## bare W(110), surface W atom (bonded to H and 10 W, and to B of the adsorbate; level with the adsorbate-free surface's top heavy atom; one of 2 alike) beside the adsorbed product of the step B2H6 → H* + B2H5* (B2H6 dissociates at its B-H bond), coverage 0.88 per nm²
PBEsol ΔSCF on r²SCAN+rVV10 geometries results
remark: its lab check passed, but had no case like this; the product may have lower forms
core-level W 4f7/2 binding energy (from the Fermi level, calibrated to one measured line): 31.19 eV
core-level W 4f7/2 binding-energy shift (relative to the substrate's own line): -0.20 eV

## gaseous SiCl2(NEtMe), name: dichloro(ethylmethylamido)silicon
G0W0@ωB97X-D3(BJ)//ωB97X-D3(BJ) results
remark: not checked against measurements
binding energy of occupied level 19 (counted from the highest, with levels of like energy grouped): 20.3 eV
binding energy of occupied level 20 (counted from the highest, with levels of like energy grouped): 22.3 eV
binding energy of occupied level 21 (counted from the highest, with levels of like energy grouped): 24.4 eV
binding energy of occupied level 22 (counted from the highest, with levels of like energy grouped): 25.0 eV
binding energy of occupied level 23 (counted from the highest, with levels of like energy grouped): 25.5 eV
binding energy of occupied level 24 (counted from the highest, with levels of like energy grouped): 28.4 eV

## the gas-phase dissociative electron attachment e⁻ + P(NH2)(OtBu)2 → P(NH2)(OtBu)⁻ + OtBu
ωB97M-V//ωB97X-D3(BJ) results
remark: not checked against measurements
thermochemical threshold energy at 0 K: 3.38 eV

## aniline adsorbed on bare Ge(111), with adatoms and rest atoms (2×2), coverage 0.60 per nm², intact
ωB97M-V//r²SCAN+rVV10 results
remark: the same calculation in r2SCAN+rVV10 missed its lab check; a bond of the surface opens
adsorption energy (negative if bound): -1.18 eV

## Si-site B complexed with H in the vicinity of the Si(001)–HfO₂ interface, d = 3.1 Å into Si, interface 1: upper Si(001)/HfO₂
HSE06 results
remark: one site in one model; the passivant doesn't stay bonded at the defect; its depth differs with its charge
net spin moment (charge state 0): 0.00 μB

## atomic N adsorbed on α-cristobalite SiO2(101) with 4.9 Si-H per nm², at an adsorbate coverage of 0.61 per square nanometre
HSE06-D3//r²SCAN+rVV10 results
remark: not checked against measurements; at best metastable, as a reacted form is lower in r2SCAN+rVV10; a bond of the surface opens
adsorption energy (negative if bound): -0.37 eV
adsorption energy (against half a free N2 molecule): 4.53 eV

## amorphous Ga-Zn oxide (Ga:Zn = 1:1), O atom (bonded to 2 Ga and 1 Zn; to 3 Ga and 1 Zn without the defect; 3.12 Å from the defect) at an O vacancy (charge +2; the missing O was bonded to 2 Ga and 1 Zn; nearest metals Zn at 1.6 Å, Ga at 2.2 Å, Ga at 2.6 Å, Zn at 3.2 Å and Ga at 3.3 Å)
LAK on r²SCAN geometries results
remark: such values missed their lab check; a learned potential made the glass; includes a lasting rearrangement of the glass
quadrupole coupling C_Q of ¹⁷O: 3.64 MHz

## interstitial O atom close to the interface between SiO₂ and 4H-SiC(112̄0), 0.8 Å from interface 1 in a-SiO₂, bonded to 2 Si for q = +1 and to 2 Si for q = -2
TASK results
remark: one site in one model; shallow levels aren't counted; its rebonding leaves an atom further out short of a bond; the defect moves or rebonds away from this site; its depth differs with its charge
stable charge with the Fermi level at the VBM of 4H-SiC: -1 e
stable charge with the Fermi level at the CBM of 4H-SiC: -2 e

## nickel disilicide (NiSi₂) (space group Fm3̄m), vacancy-mediated migration of La, Si-site substitutional–vacancy pair, vacancy also on the Si site
r2SCAN results
remark: not checked against measurements; an upper bound; activation energies built on it missed their lab check
migration barrier (in all three dimensions): 2.14 eV

## unsupported 6-cation-layer ZrO₂ (001) slab cleaved from the monoclinic P21/c phase, p(2×1), clean surfaces, 1 Ge on Zr sites per 54 Å², dopants one cation layer below the surface
r²SCAN on r²SCAN+rVV10 geometries results
remark: the same calculation in r2SCAN+rVV10 missed its lab check; the doped film is only metastable with the dopants in the middle
segregation energy from the film's middle (negative if favorable): -0.276 eV per Ge

## tin at a Σ19 [11̄0](116) symmetrical tilt grain boundary in body-centered cubic molybdenum, 1.63 solute atoms/nm²
RPBE results
remark: the same calculation in r2SCAN missed its lab check
segregation energy from its most stable site in bulk Mo (negative if bound) (most stable site): -1.16 eV

## gaseous SnMe3Et, name: ethyltrimethyltin
G0W0@ωB97X-D3(BJ)//ωB97X-D3(BJ) results
remark: not checked against measurements
binding energy of occupied level 8 (counted from the highest, with levels of like energy grouped): 15.1 eV
binding energy of occupied level 9 (counted from the highest, with levels of like energy grouped): 15.2 eV
binding energy of occupied level 10 (counted from the highest, with levels of like energy grouped): 20.0 eV
binding energy of occupied level 11 (counted from the highest, with levels of like energy grouped): 21.8 eV
binding energy of occupied level 12 (counted from the highest, with levels of like energy grouped): 22.3 eV
binding energy of occupied level 13 (counted from the highest, with levels of like energy grouped): 23.8 eV

## amorphous InGaZnO4 with 6.9 OH per nm², band of the Al-O stretch of OH bonded to Al and In (mixed with the Al-O stretch of O bonded to Al and two Zn; one mode per cell) at the reacting site after the step O-H* + O-AlCl2* → (O)2AlCl* + HCl (earlier: AlCl3 monomer binds at O-H and loses Cl as HCl), 1.2 nm² cell
PBEsol results
remark: not checked against measurements; one small patch, and a learned potential made the glass; other bonds also changed, which the equation doesn't show; the product may have lower forms; rough, from few k-points
infrared intensity (per cell, summed over both in-plane directions): 96 km/mol

## (CH₃)₃CNH₂* → CH₃C(CH₂)(CH₃)NH₂* + H* on Cp-precovered Ir(111) (1.9 Cp/nm²), cell cross-section 1.61 nm^2
rev-vdW-DF2 results
remark: this method missed its lab check on clean surfaces' barriers; the layer has a lower arrangement that the search missed; any barrier to entering the layer is left out
energy of the transition state relative to the gas-phase reactant: -0.46 eV

## the aqueous oxidation of the Si-H bond of Si(SiH3)(OH)2-H (a cluster model of silicon) by H2SO5, 3 further explicit waters, etchant at 1 mol/L, its parts already together, multistep oxidation
ωB97M-V/C-PCM//B3LYP-D4 results
remark: this method missed its lab check
Gibbs energy barrier at 25 °C (largest rise from the reactants or any minimum reached first): 97.6 kJ/mol
log10 of the Eyring rate per bond in s⁻¹ (25 °C, 1 mol/L of preassociated etchant): -4.3

## pristine am-Al₂O₃ surface, Cl atom (bonded to Al, and to Al of the surface; Cl-Al 2.61 Å, Cl-surface Al 2.18 Å) of intact adsorbed AlCl3, surface concentration Γ = 0.90 nm⁻²
r²SCAN+rVV10 results
remark: one small patch, and a learned potential made the glass; partly dissociated, with a bond stretched by over 18%; a bond of the surface opens
height above the adsorbate-free surface's top heavy atom: 1.5 Å